Simulation summary

Within ωB97M-V//ωB97X-D3(BJ), gaseous SF2 (name: sulfur difluoride) is found to have a S 3p contribution to the orbital from which the electron is removed in vertical ionisation of 78 %, a F 2p contribution to the orbital from which the electron is removed in vertical ionisation of 21 % and a root-mean-square (RMS) radius of the orbital from which the electron is removed in vertical ionization of 1.3 Å.
gaseous WSF4 (name: tetrafluorosulfidotungsten) was studied in ωB97M-V//ωB97X-D3(BJ), where its S 3p contribution to the orbital from which the electron is removed in vertical ionisation equals 69 %, its W 5d contribution to the orbital from which the electron is removed in vertical ionisation equals 15 %, its F 2p contribution to the orbital from which the electron is removed in vertical ionisation equals 13 % and its root-mean-square (RMS) radius of the orbital from which the electron is removed in vertical ionization equals 1.6 Å.
gaseous HCS (name: thioformyl radical) was studied in ωB97M-V//ωB97X-D3(BJ), where its S 3p contribution to the orbital from which the electron is removed in vertical ionisation equals 46 %, its C 2p contribution to the orbital from which the electron is removed in vertical ionisation equals 41 %, its C 2s contribution to the orbital from which the electron is removed in vertical ionisation equals 7 % and its root-mean-square (RMS) radius of the orbital from which the electron is removed in vertical ionization equals 1.6 Å.
gaseous YCl2(SH) (name: dichloro(sulfanyl)yttrium) was studied in ωB97M-V//ωB97X-D3(BJ), where its S 3p contribution to the orbital from which the electron is removed in vertical ionisation equals 89 %, its Y 4d contribution to the orbital from which the electron is removed in vertical ionisation equals 8 % and its root-mean-square (RMS) radius of the orbital from which the electron is removed in vertical ionization equals 1.4 Å.
gaseous ZnS (name: zinc monosulfide) was studied in ωB97M-V//ωB97X-D3(BJ), where its S 3p contribution to the orbital from which the electron is removed in vertical ionisation equals 96 % and its root-mean-square (RMS) radius of the orbital from which the electron is removed in vertical ionization equals 1.4 Å.
Within ωB97M-V//ωB97X-D3(BJ), gaseous SF3 (name: sulfur trifluoride) is found to have a S 3p contribution to the orbital from which the electron is removed in vertical ionisation of 63 %, a F 2p contribution to the orbital from which the electron is removed in vertical ionisation of 34 % and a root-mean-square (RMS) radius of the orbital from which the electron is removed in vertical ionization of 1.4 Å.
gaseous SH(OiPr) (name: hydrido(isopropoxo)sulfur) was studied in ωB97M-V//ωB97X-D3(BJ), where its S 3p contribution to the orbital from which the electron is removed in vertical ionisation equals 84 %, its O 2p contribution to the orbital from which the electron is removed in vertical ionisation equals 11 % and its root-mean-square (RMS) radius of the orbital from which the electron is removed in vertical ionization equals 1.4 Å.
gaseous SeS2 (name: selenium disulfide) was studied in ωB97M-V//ωB97X-D3(BJ) (remark: spin-contaminated), where its S 3p contribution to the orbital from which the electron is removed in vertical ionisation equals 95 % and its root-mean-square (RMS) radius of the orbital from which the electron is removed in vertical ionization equals 1.6 Å.
Within ωB97M-V//ωB97X-D3(BJ), gaseous ZnCl2(SMe2) (name: dichloro(dimethyl sulfide)zinc) is found to have a S 3p contribution to the orbital from which the electron is removed in vertical ionisation of 52 %, a Cl 3p contribution to the orbital from which the electron is removed in vertical ionisation of 36 %, a H 1s contribution to the orbital from which the electron is removed in vertical ionisation of 6 %, a Zn 3d contribution to the orbital from which the electron is removed in vertical ionisation of 4 % and a root-mean-square (RMS) radius of the orbital from which the electron is removed in vertical ionization of 2.3 Å.
gaseous SiMe3(SH) (name: trimethyl(sulfanyl)silane) was studied in ωB97M-V//ωB97X-D3(BJ), where its S 3p contribution to the orbital from which the electron is removed in vertical ionisation equals 84 %, its C 2p contribution to the orbital from which the electron is removed in vertical ionisation equals 11 % and its root-mean-square (RMS) radius of the orbital from which the electron is removed in vertical ionization equals 1.7 Å.
Within ωB97M-V//ωB97X-D3(BJ), gaseous GaH3(SMe2) (name: (dimethyl sulfide)trihydridogallium) is found to have a S 3p contribution to the orbital from which the electron is removed in vertical ionisation of 62 %, a H 1s contribution to the orbital from which the electron is removed in vertical ionisation of 25 %, a Ga 4p contribution to the orbital from which the electron is removed in vertical ionisation of 8 % and a root-mean-square (RMS) radius of the orbital from which the electron is removed in vertical ionization of 1.9 Å.
gaseous SbCl2(SMe) (name: dichloro(methanethiolato)antimony) was studied in ωB97M-V//ωB97X-D3(BJ), where its S 3p contribution to the orbital from which the electron is removed in vertical ionisation equals 86 %, its Cl 3p contribution to the orbital from which the electron is removed in vertical ionisation equals 5 %, its H 1s contribution to the orbital from which the electron is removed in vertical ionisation equals 5 % and its root-mean-square (RMS) radius of the orbital from which the electron is removed in vertical ionization equals 1.6 Å.